bare Co(0001), surface Co atom (bonded to 9 Co, and to Ge of the adsorbate; level with the adsorbate-free surface's top heavy atom) beside the adsorbed product of the step GeH4 → GeH3* + H*, coverage 1.19 per nm² | PBEsol ΔSCF on r²SCAN+rVV10 geometries (remark: its lab check passed, but had no case like this; the product may have lower forms; about the mean of a spin-split line) | EB(Co 2p3/2) − EB(substrate Co 2p3/2): -0.17 eV